DFT results

GeSi3O8 (space group P321), P321 order with 50% unlike pairs
functional: MACE-MPA-0 (machine-learned potential)
energy relative to the P3 order: -0.048 meV/atom